At the vdW-DF level, YScIn₂N₄ (No. 69) (-1.5% uniaxial strain along [010]) shows an electron effective mass of 0.17 m_e.